Computed values

At the MACE-MPA-0 (machine-learned potential) level, ZnSr2O3 in #62 (+2% biaxial strain parallel to (100)) shows a cell volume per atom of 15.5 A^3/atom.

At the HSE06+D3(BJ) level, Hf2ZrTiS4Se4 in C2/m shows a cell volume per atom of 21.8 A^3/atom.

According to MACE-MPA-0 (machine-learned potential), MgHg2ZnTe4 in R3m has a lowest zone-centre optic mode frequency (negative when imaginary) of 21.94 cm^-1.

At the r2SCAN level, BeHg3TeS3 in R3m shows a cell volume per atom of 24.8 A^3/atom.

At the r2SCAN level, V6Mo3MnCr2 in Cmmm shows a density of electronic states g(E) within roughly 0.4 eV on either side of the Fermi level of 0.761 states/eV per atom.

According to SevenNet-l3i5 (machine-learned potential), Sc6O in #162 has a bulk modulus B0 of 137 GPa.

At the vdW-DF level, Co3RuZr2 in #166 (remark: doubtful: it includes the strain energy of another functional's geometry) shows a formation energy of -0.32 eV atom⁻¹.

According to PBEsol+U+D3(BJ)-ATM, Pr2CaS3 in #164 has a net spin moment of 0.95 Bohr magnetons per atom.

At the r2SCAN level, FrCs3Br4 in Cmmm (remark: without LO-TO splitting) shows a highest phonon wavenumber at q = 0 (without LO–TO splitting) of 84 cm^-1.

According to r2SCAN, TiSeTe in #216 (remark: without LO-TO splitting) has a highest phonon wavenumber at q = 0 (without LO–TO splitting) of 282 cm^-1.

According to PBEsol, MgRbAsBr6 in #149 has a bulk modulus B0 of 14 GPa.

According to HSE06, LiNaK2S2 in #115 has a calculated band gap Eg of 3.94 eV.

At the LDA level, Rh2Ta5 in #139 shows a calculated band gap Eg of 0.00 eV.

According to PBEsol, AuPd3 in Pmm2 has a density of electronic states g(E) within roughly 0.2 eV on either side of the Fermi level of 1.720 states/eV per atom, a Fermi-surface average of vF of 2.130 10⁵ m/s, an unscreened plasma energy averaged over polarisation directions of 4.901 eV and a direction-averaged ρλ of 6.591 10⁻¹⁶ Ω m².

At the HSE06 level, Ba2InPO6 in Fm-3m (on the lattice of Ba2InSbO6) shows a calculated band gap Eg of 0.59 eV.

According to r2SCAN, RuAsTe in P21/c has a lowest zone-centre optic mode frequency (negative when imaginary) of 100.9 cm^-1.

At the PBEsol level, Ca3SrK2Rb2Sb4 in #42 (remark: doubtful) shows an electron effective mass m* of 0.23 m0.

At the PBEsol level, SbInS3 in #11 shows an average high-frequency dielectric constant of 11.83 and a zero-frequency electronic refractive index (directional average) of 3.439.

According to r2SCAN+SOC, InVTa in #74 has a formation energy of 0.20 eV atom⁻¹.

At the r2SCAN level, ZrBi2CaO6 in #146 (at 6 gigapascals) (remark: without LO-TO splitting) shows a highest phonon wavenumber at q = 0 (without LO–TO splitting) of 672 cm^-1.

According to r2SCAN+SOC, ScNbMoGa in Cmm2 has a density of electronic states g(E) within roughly 0.4 eV on either side of the Fermi level of 0.655 states/eV per atom.

According to HSE12s, Mg2CuInSe4 in Cm has an electron effective mass m* of 0.16 m0.

According to PBEsol, In3CuAs2Se2 in #115 has a formation energy of -0.29 eV atom⁻¹.

According to r2SCAN, Ti2InAl3 in Cmmm has a formation energy of -0.36 eV atom⁻¹.

According to AM05, zirconium dialuminide in #191 (-4.5% uniaxial strain parallel to [1-100]) has a calculated band gap Eg of 0.00 eV. In the lab, unstrained ZrAl2 (P63/mmc) shows a band gap of 0 eV (a metal, no gap).

At the HSE06 level, sodium tetrachlorozincate in #65 shows a calculated band gap Eg of 5.71 eV.

According to r2SCAN, Mg2CdZn2Se5 in R3m (+0.5% biaxial strain in the (0001) plane) has a lowest zone-centre optic mode frequency (negative when imaginary) of 31.85 cm^-1, an average high-frequency dielectric constant of 5.498 and a zero-frequency electronic refractive index (directional average) of 2.345.

According to HSE06, TiIrGeSi in P4mm (on the lattice of RuIrGeSi) has a density of electronic states g(E) within roughly 0.2 eV on either side of the Fermi level of 0.333 states/eV per atom and a Fermi-surface average of vF of 5.233 10⁵ m/s.

According to HSE12+SOC, BiZnCa in #139 has a cell volume per atom of 26.4 A^3/atom.

According to PET-OMAD-S (machine-learned potential), antiperovskite Sr3NSb in Pm-3m has a cell volume per atom of 27.0 A^3/atom.

According to SOGGA, magnesium cyanamide in #166 has a cell volume per atom of 10.8 A^3/atom.

At the HSE06 level, BiLi2Rb in #160 (remark: doubtful) shows a calculated smallest valence-to-conduction band gap at the same k-point of 0.523 eV.